Simulation summary

Task: estimate the MS-B86bl result for CAsO3 [R-3m].
Answer: calculated smallest direct gap 1.556 eV

Task: estimate the DFT-r2SCAN result for zirconium disilicide (ZrSi2) [Cmcm] (under biaxial strain of -3% in the (001) plane, other dimensions fixed).
Answer: lowest optical phonon at the zone centre (negative if imaginary) 171.2 cm⁻¹

Task: estimate the DFT-r2SCAN result for yttrium oxide (Y2O3) [R-3c].
Answer: highest zone-centre vibration of the computed cell 585.6 cm⁻¹

Task: estimate the DFT-r2SCAN result for Cs2SiS3 [C2/m] (-0.75% uniaxial strain along [010]).
Answer: lowest optical phonon at the zone centre (negative if imaginary) 29.53 cm⁻¹, mean electronic relative permittivity 3.280 and long-wavelength refractive index (mean over directions) 1.811

Q: What does GFN1-xTB (tight binding) give for GaAl5NAs5 [P3m1]?
A: The volume is 20.3 Å³ per atom.

Task: estimate the r²SCAN+D3(BJ)+SOC result for Hf2PtSe6 [R-3] (remark: doubtful: it includes the strain energy of another functional's geometry).
Answer: formation energy -1.10 eV per atom

Q: What does DFT-HSE06 give for AgBC4P2N2 [Cmm2]?
A: The calculated band gap is 4.36 eV.

Q: What does PET-MAD-S 1.6 (machine-learned potential) give for Zr2Ag3 [P4/nmm] (+1% biaxial strain in the (100) plane)?
A: The lowest optical phonon at the zone centre (negative if imaginary) is 50.87 cm⁻¹.